Within PBEsol, ordered ZnS0.2Se0.6Te0.2 in Imm2, No. 44 is found to have a heat of formation of -0.6 eV atom⁻¹.
Within revPBE, GaInO3 in R-3, No. 148 (remark: doubtful: it includes the strain energy of another functional's geometry) is found to have a heat of formation of -1.5 eV atom⁻¹.